Simulation summary

a single Al adatom at an A step (with a square microfacet) of Ti(0001) by transition-state theory on RPBE with PBEsol's prefactor (remark: the same calculation in r2SCAN+rVV10 missed its lab check on barriers; only a scale, as the barrier is under 3 kT) -> rate per path of hopping on the terrace (400 °C) 3.4e+11 s⁻¹
a single Cr adatom at an A step (with a square microfacet) of Co(0001) by transition-state theory on RPBE (remark: the same calculation in r2SCAN+rVV10 missed its lab check on barriers; functionals disagree on its spin; only a scale, as the barrier is under 3 kT) -> rate per path of hopping on the terrace (100 °C) 1.1e+11 s⁻¹, rate per path of hopping on the terrace (250 °C) 2.5e+11 s⁻¹, rate per path of hopping on the terrace (400 °C) 4e+11 s⁻¹
lone Ti adatom at a step of V(110) whose edge runs along a close-packed row by transition-state theory on PBEsol (remark: the same calculation in r2SCAN+rVV10 missed its lab check on barriers; only a scale, as the barrier is under 3 kT) -> rate per path of hopping on the terrace (400 °C) 3.3e+11 s⁻¹
isolated Cu adatom on Zr(0001) at an A step (square microfacet) by transition-state theory on RPBE with PBEsol's prefactor (remark: the same calculation in r2SCAN+rVV10 missed its lab check on barriers; the program warned about an electronic state; the slab's magnetism may be an artefact; only a scale, as the barrier is under 3 kT) -> rate per path of hopping on the terrace (250 °C) 2.1e+11 s⁻¹, rate per path of hopping on the terrace (400 °C) 3.5e+11 s⁻¹